DFT results

CoNi6Al (space group Fm-3m), j: 1.08, double counting: fixed, bands: r2scan, kelvin: 600; r2SCAN+DMFT at 600 K with J = 1.08 eV and a fixed double counting; resistivity change with the assumed scattering rate scaled by 0.1: 31 %; paramagnetic-state electron thermal conductivity at 600 K from dynamical mean-field theory: 31.7 W/m-K
CoNiGa₂ (space group P4/mmm, No. 123); r2SCAN+DMFT at 600 K with a fixed double counting; resistivity change with the assumed scattering rate scaled by 0.1: 77 %
MnFeGa (space group P3m1), double counting: fixed, bands: r2scan, kelvin: 600; r2SCAN+DMFT at 600 K with a fixed double counting; resistivity change with the assumed scattering rate scaled by 0.1: 0.00 %; thermoelectric power factor S²σ of the paramagnetic phase at 600 K from DMFT: 0.0 μW/(cm K²); paramagnetic-state electron thermal conductivity at 600 K from dynamical mean-field theory: 7.5 W/m-K
Gd₃Co₃Ga (space group Cmcm, No. 63); r2SCAN+DMFT at 600 K with a fixed double counting; resistivity change with the assumed scattering rate scaled by 0.1: 63 %
Cu₂MnAl Heusler alloy (space group Fm-3m, No. 225), double counting: following, bands: r2scan, kelvin: 600; r2SCAN+DMFT at 600 K; resistivity change with the assumed scattering rate scaled by 0.1: 5 %; thermoelectric power factor S²σ of the paramagnetic phase at 600 K from DMFT: 1.9 μW/(cm K²); paramagnetic-state electron thermal conductivity at 600 K from dynamical mean-field theory: 13.3 W/m-K
Mn₃Cu₅ (space group Cmmm, No. 65), double counting: fixed, bands: r2scan, kelvin: 600; r2SCAN+DMFT at 600 K with a fixed double counting; resistivity change with the assumed scattering rate scaled by 0.1: 4 %; thermoelectric power factor S²σ of the paramagnetic phase at 600 K from DMFT: 0.4 μW/(cm K²); paramagnetic-state electron thermal conductivity at 600 K from dynamical mean-field theory: 12.4 W/m-K
Fe₄Al₃Si (space group P4/mmm, No. 123); r2SCAN+DMFT at 600 K with a fixed double counting; resistivity change with the assumed scattering rate scaled by 0.1: 44 %; paramagnetic-state electron thermal conductivity at 600 K from dynamical mean-field theory: 17.8 W/m-K
Th₂Mn₂C₃ (space group C2/m, No. 12), double counting: fixed, bands: r2scan, kelvin: 600; r2SCAN+DMFT at 600 K with a fixed double counting; resistivity change with the assumed scattering rate scaled by 0.1: 60 %
Co2MnAl (space group Fm-3m), double counting: fixed, bands: r2scan, kelvin: 600; r2SCAN+DMFT at 600 K with a fixed double counting; resistivity change with the assumed scattering rate scaled by 0.1: 12 %; thermoelectric power factor S²σ of the paramagnetic phase at 600 K from DMFT: 0.3 μW/(cm K²); paramagnetic-state electron thermal conductivity at 600 K from dynamical mean-field theory: 7.6 W/m-K
Fe₈Ir (space group I4/mmm, No. 139); r2SCAN+DMFT at 600 K with a fixed double counting; resistivity change with the assumed scattering rate scaled by 0.1: 11 %; thermoelectric power factor S²σ of the paramagnetic phase at 600 K from DMFT: 0.0 μW/(cm K²); κ_e (DMFT, 600 K): 20.3 W/m-K
Fe5Co4 (space group I4/mmm), double counting: fixed, bands: r2scan, kelvin: 600; r2SCAN+DMFT at 600 K with a fixed double counting; resistivity change with the assumed scattering rate scaled by 0.1: 8 %; thermoelectric power factor S²σ of the paramagnetic phase at 600 K from DMFT: 0.4 μW/(cm K²); paramagnetic-state electron thermal conductivity at 600 K from dynamical mean-field theory: 18.3 W/m-K
Mn₇Fe (space group Im-3m, No. 229); r2SCAN+DMFT at 600 K with a fixed double counting; resistivity change with the assumed scattering rate scaled by 0.1: 4 %; thermoelectric power factor S²σ of the paramagnetic phase at 600 K from DMFT: 0.1 μW/(cm K²); paramagnetic-state electron thermal conductivity at 600 K from dynamical mean-field theory: 13.0 W/m-K
HfFe₆Al₆ (space group Immm, No. 71); r2SCAN+DMFT at 600 K with a fixed double counting; resistivity change with the assumed scattering rate scaled by 0.1: 8 %; thermoelectric power factor S²σ of the paramagnetic phase at 600 K from DMFT: 0.0 μW/(cm K²); paramagnetic-state electron thermal conductivity at 600 K from dynamical mean-field theory: 10.8 W/m-K
V₆O₁₃ (space group C2/m, No. 12); r2SCAN+DMFT at 600 K; resistivity change with the assumed scattering rate scaled by 0.1: 25 %; paramagnetic-state electron thermal conductivity at 600 K from dynamical mean-field theory: 1.5 W/m-K; thermoelectric power factor S²σ of the paramagnetic phase at 600 K from DMFT: 2.5 μW/(cm K²)
Fe₂Ni (space group Cmcm, No. 63); r2SCAN+DMFT at 600 K with a fixed double counting; resistivity change with the assumed scattering rate scaled by 0.1: 6 %; thermoelectric power factor S²σ of the paramagnetic phase at 600 K from DMFT: 0.0 μW/(cm K²); paramagnetic-state electron thermal conductivity at 600 K from dynamical mean-field theory: 17.6 W/m-K
CaLu₂Co₉ (space group R-3m, No. 166); r2SCAN+DMFT at 600 K with a fixed double counting; resistivity change with the assumed scattering rate scaled by 0.1: 33 %; paramagnetic-state electron thermal conductivity at 600 K from dynamical mean-field theory: 15.6 W/m-K